r²SCAN run on Cd2ZnO3 [Imm2] finished: lattice thermal conductivity along the most conductive direction at room temperature (BTE, r2SCAN) = 12.30 W m-1 K-1
r2SCAN+rVV10 run on monoclinic ordered Hg0.5Zn0.5Te0.75S0.25 [C2, monoclinic] finished: lattice thermal conductivity along the most conductive direction at room temperature (BTE, r2SCAN) = 0.80 W m-1 K-1
r²SCAN run on Y2SiTe [I41/amd], temperature: 300, grain: 50 (remark: without scattering by electrons; metallic, and in good metals electrons carry most of the heat; the lattice part leaves out scattering by electrons, so may be too high) finished: lattice thermal conductivity along the most conductive direction at room temperature (BTE, r2SCAN) = 12.77 W m-1 K-1, direction-averaged phonon thermal conductivity of the isotopically pure crystal at room temperature from the Boltzmann transport equation with r2SCAN = 11.75 W m-1 K-1, κ_L along a at room temperature (BTE, r2SCAN) = 12.77 W m-1 K-1, lattice thermal conductivity along the b axis at room temperature (BTE, r2SCAN) = 12.77 W m-1 K-1, lattice thermal conductivity along the c axis at room temperature (BTE, r2SCAN) = 8.79 W m-1 K-1
r2SCAN+rVV10 run on monoclinic BeHg2Te3 [Cc, monoclinic], temperature: 300 finished: lattice thermal conductivity along the most conductive direction at room temperature (BTE, r2SCAN) = 0.73 W m-1 K-1, direction-averaged phonon thermal conductivity of the isotopically pure crystal at room temperature from the Boltzmann transport equation with r2SCAN = 0.66 W m-1 K-1, four-phonon contribution to the total scattering rate of heat-carrying phonons at room temperature (BTE, r2SCAN) = 30.4 %, phonon mean-free-path at a normalised accumulated thermal conductivity of 0.5 at room temperature (Peierls–Boltzmann equation, r²SCAN) = 47.4 nm, κ_L along a at room temperature (BTE, r2SCAN) = 0.66 W m-1 K-1, lattice thermal conductivity along the b axis at room temperature (BTE, r2SCAN) = 0.59 W m-1 K-1